Simulation summary

1. TaCo₂Cu (#123): HSEsol (remark: doubtful: the average over energy may be far from the value at the Fermi level itself, and can even change the other way) density of states within about 0.4 eV of the Fermi level 0.137 states/eV per atom
2. Ta₃B₄ (#71), Ga atom occupying a B lattice site (GaB) (9-fold site), sublattice concentration 1/20: r²SCAN+SOC density of states within about 0.4 eV of the Fermi level 0.271 states/eV per atom
3. FeNi₆Ge (#123), neutral Ni antisite on the Ge site (NiGe), periodic cell with 32 atoms: optB86b-vdW density of states within about 0.4 eV of the Fermi level 0.993 states/eV per atom, spin polarisation near the Fermi level -35.92 %, net spin moment of the cell 21.1 μB, largest spin moment on one atom 2.786 μB
4. Hf₃Co₂Ga₄ (#143), neutral vacant Ga site (VGa) (9-fold site), periodic cell with 27 atoms: MS0 density of states within about 0.4 eV of the Fermi level 0.523 states/eV per atom
5. Ti4Nb4Si5Ge3 (Pm), Pb substituting for Si (site 3 of 5), 1 in 10: GGA-PBEsol density of states within about 0.4 eV of the Fermi level 0.567 states/eV per atom
6. Mg₄Au₅Cu (#123), Mn atom occupying a Mg lattice site (MnMg) (14-fold site), 25% Mn substitution: GGA-PBEsol density of states within about 0.4 eV of the Fermi level 0.332 states/eV per atom, spin polarisation near the Fermi level -12.11 %, net spin moment of the cell 4.095 μB, largest spin moment on one atom 3.913 μB
7. WNi₉Sn₂ (#123), Cd atom occupying a Sn lattice site (CdSn), sublattice concentration 1/8: GGA-PBEsol density of states within about 0.4 eV of the Fermi level 0.735 states/eV per atom
8. LiZrMn₂Se₆ (#164), neutral Zr self-interstitial (Zrᵢ), periodic cell with 30 atoms: HSE density of states within about 0.4 eV of the Fermi level 0.285 states/eV per atom, spin polarisation near the Fermi level 74.77 %, net spin moment of the cell 24.2 μB, largest spin moment on one atom 4.379 μB
9. TiCoGe (Pnma), Ga substituting for Ge, 1 in 8: GGA-PBEsol density of states within about 0.4 eV of the Fermi level 0.753 states/eV per atom
10. FeNiAu2 (P4mm), neutral Au vacancy (next to 8 Au, 1 Fe and 4 Ni), 32-atom cell: HISS (remark: doubtful: the run may have ended in a false, metastable or unconverged electronic or spin state) density of states within about 0.4 eV of the Fermi level 0.270 states/eV per atom, spin polarisation near the Fermi level -22.27 %, net spin moment of the cell 34.05 μB, largest spin moment on one atom 3.524 μB
11. Hf₂Ge (#189), Ti atom occupying a Hf lattice site (TiHf) (11-fold site), sublattice concentration 1/18: GGA-PBEsol density of states within about 0.4 eV of the Fermi level 0.548 states/eV per atom
12. L12 Fe₃Ga: r²SCAN density of states within about 0.4 eV of the Fermi level 0.452 states/eV per atom, spin polarisation near the Fermi level -44.23 %, largest spin moment on one atom 2.586 μB [observed: Fe3Ga (Fm-3m): ordered moment = 2.18 μB (for Fe, 298 K, site D)]
13. Pt₅S₄Se₅Te (#156), neutral vacant Pt site (VPt) (site 4 of 5), periodic cell with 45 atoms: optB88-vdW density of states within about 0.4 eV of the Fermi level 0.319 states/eV per atom
14. Ba2Rh3PdSb4 (C222): HSE12s density of states within about 0.4 eV of the Fermi level 0.428 states/eV per atom
15. PtSbSe (#156), Ge atom occupying a Sb lattice site (GeSb), sublattice concentration 1/9: GGA-PBEsol density of states within about 0.4 eV of the Fermi level 0.449 states/eV per atom
16. Pt2Bi3Te (P-3), Sb substituting for Bi, 1 in 18: GGA-PBEsol density of states within about 0.4 eV of the Fermi level 0.462 states/eV per atom
17. 1T-tantalum(IV) selenide: HSE12s density of states within about 0.4 eV of the Fermi level 0.411 states/eV per atom
18. BaPtGa (#198): GGA-PBEsol density of states within about 0.4 eV of the Fermi level 0.615 states/eV per atom, shear modulus (Hill average) 11.72 GPa, Young's modulus (Hill average) 32.93 GPa, elastic constant C11 70.85 GPa, elastic constant C12 51.38 GPa, elastic constant C44 13.26 GPa
19. Nb₂CrRu₃ (#166): vdW-DF-C09 density of states within about 0.4 eV of the Fermi level 1.048 states/eV per atom
20. TiPd₂ (#139), As atom occupying a Pd lattice site (AsPd), sublattice concentration 1/18: HSE density of states within about 0.4 eV of the Fermi level 0.339 states/eV per atom
21. Sc8Ta (I4/mmm): SCAN+rVV10 density of states within about 0.4 eV of the Fermi level 1.423 states/eV per atom
22. Heusler TiCo2Al (Fm-3m), Pt substituting for Co, 1 in 16: r²SCAN density of states within about 0.4 eV of the Fermi level 0.325 states/eV per atom, net spin moment of the cell 9 μB, largest spin moment on one atom 1.042 μB
23. Sc₇Co₂Se₂ (#44): DFT-LDA density of states within about 0.4 eV of the Fermi level 0.903 states/eV per atom
24. ordered Ta₀.₂₅Nb₀.₇₅Al₃ (#10), Ga atom occupying an Al lattice site (GaAl) (site 1 of 6), sublattice concentration 1/24: r²SCAN density of states within about 0.4 eV of the Fermi level 0.154 states/eV per atom